DFT results

crystal, symmetry, system, method, remark, isotropic ²⁹Si hyperfine coupling a [MHz], axial ²⁹Si hyperfine coupling b (A∥ = a + 2b) [MHz]
3C-silicon carbide, F-43m, "complex formed by phosphorus replacing silicon and a carbon vacancy (P_Si–V_C), 3C polytype, charge +2, spin 1/2, about C3v symmetry, nucleus: Si with 4 C at 1.87 to 1.91 Å, 3.03 Å from the atom with the most spin, mean of 3 alike", PBEsol on HSE06 geometries, the isotropic part lacks core polarization, -19.4, -3.15
silicon, -, "complex formed by arsenic on a lattice site and sulfur on a lattice site (As_Si–S_Si), charge 0, spin 1/2, about Cs symmetry, nucleus: Si with 4 Si at 2.35 to 2.37 Å, 3.75 Å from the atom with the most spin, mean of 2 alike", DD-PBE0 on HSE06 geometries, the cell is far too small for this state; the isotropic part lacks core polarization, -17.3, -0.82
zinc-blende Si0.5Ge0.5, -, "nickel replacing silicon (Ni_Si), an ordered alloy, charge -2, spin 1, about C3v symmetry, nucleus: Si with 4 Ge at 2.40 to 2.41 Å, 3.87 Å from the atom with the most spin, mean of 6 alike", r2SCAN on HSE06 geometries, the isotropic part lacks core polarization, -15.8, -1.64
alpha-quartz silicon dioxide, P3_221, "complex formed by aluminum replacing silicon and hafnium replacing silicon (Al_Si–Hf_Si), charge 0, spin 1/2, about C1 symmetry, nucleus: Si with 4 O at 1.60 to 1.62 Å, 4.75 Å from the atom with the most spin", PBEsol on HSE06 geometries, "HSE06, which gave the structure, may spread the hole too far; the isotropic part lacks core polarization", 1.06, -0.12
β-silicon nitride, P6_3/m, "complex formed by germanium replacing silicon and phosphorus replacing silicon (Ge_Si–P_Si), charge 0, spin 1/2, about C1 symmetry, nucleus: Si with 4 N at 1.72 to 1.74 Å, 5.93 Å from the atom with the most spin", HSE06, this charge is never the stable one; the isotropic part lacks core polarization, -25.6, -1.39
HfSiO4, I41/amd, "F on O's site next to interstitial H, charge +1, spin 1/2, about C1 symmetry, nucleus: Si with 3 O at 1.60 to 1.61 Å and 1 F at 1.70 Å, 1.98 Å from the atom with the most spin", r2SCAN on HSE06 geometries, this charge is never the stable one; the isotropic part lacks core polarization, 21.6, -3.38